{"compound": "tetragonal LaPd2Ge2", "space_group": "P4/nmm", "method": "DFT (r2SCAN)", "number of electrons in occupied 5d states per La atom": 2.1, "normalized first moment of the occupied La 5d projected density of states about EF [eV]": -2.50, "number of electrons in occupied 4f states per La atom": 0.2, "normalized first moment of the occupied La 4f projected density of states about EF [eV]": -1.97, "number of electrons in occupied 4d states per Pd atom": 9.2, "normalized first moment of the occupied Pd 4d projected density of states about EF [eV]": -3.61}
{"compound": "orthorhombic YMn6Al6", "space_group": "Imm2", "method": "DFT (r2SCAN)", "number of electrons in occupied 4d states per Y atom": 2.4, "normalized first moment of the occupied Y 4d projected density of states about EF [eV]": -2.34, "number of electrons in occupied 3d states per Mn atom": 5.7, "normalized first moment of the occupied Mn 3d projected density of states about EF [eV]": -2.79, "number of electrons in occupied 3p states per Al atom": 2.4, "normalized first moment of the occupied Al 3p projected density of states about EF [eV]": -3.27}
{"compound": "orthorhombic Nb13Pt3", "space_group": "Amm2", "method": "DFT (r2SCAN)", "number of electrons in occupied 4d states per Nb atom": 4.2, "normalized first moment of the occupied Nb 4d projected density of states about EF [eV]": -2.07, "number of electrons in occupied 5d states per Pt atom": 8.8, "normalized first moment of the occupied Pt 5d projected density of states about EF [eV]": -4.10}
{"compound": "Ti6Fe5Ge", "space_group": "Immm", "method": "DFT (r2SCAN)", "number of electrons in occupied 4p states per Ge atom": 3.4, "normalized first moment of the occupied Ge 4p projected density of states about EF [eV]": -3.50}
{"compound": "Au3Ga2Al", "space_group": "Pmmn", "method": "DFT (r2SCAN)", "number of electrons in occupied 5d states per Au atom": 9.6, "normalized first moment of the occupied Au 5d projected density of states about EF [eV]": -5.57, "number of electrons in occupied 4s states per Ga atom": 1.3, "normalized first moment of the occupied Ga 4s projected density of states about EF [eV]": -6.57, "number of electrons in occupied 4p states per Ga atom": 2.2, "normalized first moment of the occupied Ga 4p projected density of states about EF [eV]": -4.47}
{"compound": "monoclinic Ti8NbBi2", "space_group": "C2/m", "method": "DFT (r2SCAN)", "number of electrons in occupied 3d states per Ti atom": 2.9, "normalized first moment of the occupied Ti 3d projected density of states about EF [eV]": -1.25, "number of electrons in occupied 4d states per Nb atom": 4.5, "normalized first moment of the occupied Nb 4d projected density of states about EF [eV]": -1.57, "number of electrons in occupied 6s states per Bi atom": 1.6, "normalized first moment of the occupied Bi 6s projected density of states about EF [eV]": -12.00}
{"compound": "hexagonal Zr3NiIrAuAl3", "space_group": "P-6", "method": "DFT (r2SCAN)", "number of electrons in occupied 4d states per Zr atom": 3.0, "normalized first moment of the occupied Zr 4d projected density of states about EF [eV]": -2.67, "number of electrons in occupied 3d states per Ni atom": 8.9, "normalized first moment of the occupied Ni 3d projected density of states about EF [eV]": -2.43, "number of electrons in occupied 5d states per Ir atom": 7.9, "normalized first moment of the occupied Ir 5d projected density of states about EF [eV]": -3.53}
{"compound": "triclinic Pb3Yb4O12", "space_group": "P-1", "method": "DFT (r2SCAN)", "number of electrons in occupied 6s states per Pb atom": 0.9, "occupied Pb 6s band center relative to the valence band maximum [eV]": -7.26, "number of electrons in occupied 6p states per Pb atom": 0.9, "occupied Pb 6p band center relative to the valence band maximum [eV]": -3.76, "number of electrons in occupied 5d states per Yb atom": 1.1, "occupied Yb 5d band center relative to the valence band maximum [eV]": -3.05}
{"compound": "Li6ZnI8", "space_group": "Fm-3m", "method": "r²SCAN+rVV10", "number of electrons in occupied 3d states per Zn atom": 10, "occupied Zn 3d band center relative to the valence band maximum [eV]": -6.03, "number of electrons in occupied 5p states per I atom": 5.6, "occupied I 5p band center relative to the valence band maximum [eV]": -1.45}
{"compound": "TmZnAl", "space_group": "P63/mmc", "method": "DFT (r2SCAN)", "number of electrons in occupied 5d states per Tm atom": 2.4, "normalized first moment of the occupied Tm 5d projected density of states about EF [eV]": -2.09, "number of electrons in occupied 3d states per Zn atom": 9.9, "normalized first moment of the occupied Zn 3d projected density of states about EF [eV]": -7.39, "number of electrons in occupied 3p states per Al atom": 2.8, "normalized first moment of the occupied Al 3p projected density of states about EF [eV]": -2.27}
{"compound": "tetragonal CaNiRhAs2", "space_group": "I-4m2", "method": "DFT (r2SCAN)", "number of electrons in occupied 3d states per Ni atom": 8.9, "normalized first moment of the occupied Ni 3d projected density of states about EF [eV]": -2.02, "number of electrons in occupied 4d states per Rh atom": 8.5, "normalized first moment of the occupied Rh 4d projected density of states about EF [eV]": -3.06, "number of electrons in occupied 4s states per As atom": 1.7, "normalized first moment of the occupied As 4s projected density of states about EF [eV]": -12.17}
{"compound": "La2Ni3PtGe4", "space_group": "P-4m2", "method": "DFT (r2SCAN)", "number of electrons in occupied 5d states per Pt atom": 8.9, "normalized first moment of the occupied Pt 5d projected density of states about EF [eV]": -3.89, "number of electrons in occupied 4s states per Ge atom": 1.4, "normalized first moment of the occupied Ge 4s projected density of states about EF [eV]": -8.95, "number of electrons in occupied 4p states per Ge atom": 3.0, "normalized first moment of the occupied Ge 4p projected density of states about EF [eV]": -3.33}